Simulation summary

Calculations on zinc substituting for hafnium near the interface of amorphous HfO2 on amorphous InGa3Zn2O8 (0.1 Å from interface 1 in a-InGa3Zn2O8, coordinated by 6 O) with HISS (remark: one site in one model; a metastable level in HSE06; includes a wider rearrangement of the stack; not converged with the cell's size; the same calculation in HSE06 missed its lab check) yield an E_t − E_v (0/-1), a-InGa3Zn2O8 of 2.20 eV. With HSE06 hybrid DFT, we obtain for nitrogen substituting for oxygen near the interface of amorphous Al2O3 on amorphous InGa3Zn2O8 (2.5 Å into the a-InGa3Zn2O8 from interface 1) (remark: one site in one model; the glass itself may hold the carrier; includes a wider rearrangement of the stack; an unsure charge correction; this method missed its lab check) an E_t − E_v (+5/-1), a-InGa3Zn2O8 of 2.22 eV.